Computed values

We ran HSE06 on trigonal Zr₂O in P3̄m1 and found that its theoretical band-gap energy is 0.00 eV.

We ran r²SCAN on cubic HfTiMnRu in F4̄3m (remark: doubtful) and found that its theoretical band-gap energy is 0.00 eV.

We ran HSE06 on the (100) face of tetragonal In₄SbTe₃ in I4/mmm (t_film = 9.2 Å) and found that its theoretical band-gap energy is 0.00 eV.

We ran r²SCAN on the (001) surface of NbIr in P21/m (9.8 Å film) and found that its theoretical band-gap energy is 0.00 eV. In the lab, bulk NbIr (phase not stated) shows a band gap of 0 eV (a metal, no gap).

We ran HSE06 on a (112̄0) thin film of CaLa₂P (thickness t ≈ 8 Å (ordered-cell indices)) and found that its theoretical band-gap energy is 0.00 eV.

We ran PBEsol+D3(BJ) on the (001) face of tetragonal indium arsenide in P4₂/mnm (t_film = 10.8 Å) and found that its theoretical band-gap energy is 0.24 eV. Measurements on bulk InAs (F-43m) find a band gap of 0.36 eV (300 K).

We ran HISS on the (001) face of monoclinic Mg₄Co in C2/c (t_film = 3.9 Å) and found that its theoretical band-gap energy is 0.00 eV.

We ran HISS+SOC on the (110) surface of NbNi4Al5 in P4/mmm (8.1 Å film) and found that its theoretical band-gap energy is 0.00 eV.

When the (110) face of tetragonal Ta₅WMo₄ in P4/mmm (t_film = 6.8 Å) is calculated with PBEsol, the theoretical band-gap energy is 0.00 eV.

When the (11-20) surface of Sr3Ni3Ga4 in R3m (20.5 Å film) is calculated with HSE06, the theoretical band-gap energy is 0.00 eV.

We ran r²SCAN on orthorhombic MoMn₂B₄ in Immm and found that its theoretical band-gap energy is 0.00 eV.

When a (110) thin film of Zr₂TaFe (~9 Å thick, outermost Fe replaced by Co) is calculated with HSE06, the theoretical band-gap energy is 0.00 eV.

When the (110) surface of FeSi in Pm-3m (5.8 Å film) is calculated with PBEsol+DMFT, the theoretical band-gap energy is 0.00 eV. Measurements on bulk FeSi (ε, B20, P213) find a band gap of 0.06 eV.

When K2SrCdBi2 in P-4m2 is calculated with GW (G₀W₀@r2SCAN), the theoretical band-gap energy is 0.65 eV.

When the (112̄0) face of rhombohedral CoPt₂Pd in R3̄m (t_film = 5.4 Å) is calculated with PBEsol, the theoretical band-gap energy is 0.00 eV.

When Bi4S3Se3 in Pmc21 is calculated with HSEsol, the theoretical band-gap energy is 1.54 eV.

When orthorhombic cobalt tellurite in Pnma is calculated with PBE0 (remark: not the ground state), the theoretical band-gap energy is 4.47 eV.

We ran PBEsol on the (100) face of tetragonal Nb₂TiMoC₄ in I4̄m2 (t_film = 6.6 Å) and found that its theoretical band-gap energy is 0.00 eV.

We ran HSE06 on monoclinic Ba₂SiTeS₃ in Cc and found that its theoretical band-gap energy is 3.59 eV.

We ran HSE06 on a (100) thin film of V₃Mo (≈9-Å-thick layer, film plane {100} in the underlying cubic frame, outermost V exchanged for Ta) and found that its theoretical band-gap energy is 0.00 eV.

We ran HSE06 on the (100) face of orthorhombic FrNa₂P in Pmmn (t_film = 9.9 Å) and found that its theoretical band-gap energy is 0.59 eV.

We ran GW (G₀W₀@HSE06) on tetragonal AgCuAlInTe₄ in I4̄ and found that its theoretical band-gap energy is 1.05 eV.

We ran HSE06 on a (10-10) film of Mg3RhCu2In3 (about 13 Å thick (on the ordered crystal's own axes), with Cd for the outermost In) and found that its theoretical band-gap energy is 0.00 eV.

We ran HSE06 on the (110) face of tetragonal Ti₅Pd₃ in P4/mmm (t_film = 6.1 Å) and found that its theoretical band-gap energy is 0.00 eV.

When the (110) face of cubic TiNb₂V in F4̄3m (t_film = 4.5 Å) is calculated with PBEsol, the theoretical band-gap energy is 0.00 eV.

We ran HSE06 on the (101̄0) face of hexagonal NbCo in P6₃/mmc (t_film = 4.3 Å) and found that its theoretical band-gap energy is 0.00 eV.

We ran rev-vdW-DF2 on monoclinic LiYI₂Br₂ in P2/m and found that its theoretical band-gap energy is 2.27 eV.

We ran LDA on the (100) face of tetragonal CrGeO₄ in I4₁md (t_film = 9.3 Å) and found that its theoretical band-gap energy is 0.00 eV.

We ran HSE06 on the (010) face of orthorhombic aluminum niobate in P2₁2₁2 (t_film = 7.4 Å) and found that its theoretical band-gap energy is 3.92 eV.

We ran HSE06 on the (110) surface of Pb3SnS2Se2 in P4/mmm (6.0 Å film) and found that its theoretical band-gap energy is 1.99 eV.

When the (010) face of monoclinic CaBi₂O₄ in C2/m (t_film = 8.8 Å) is calculated with HSE06, the theoretical band-gap energy is 3.20 eV.

We ran HSE06 on cubic AcSCl in F4̄3m and found that its theoretical band-gap energy is 4.73 eV.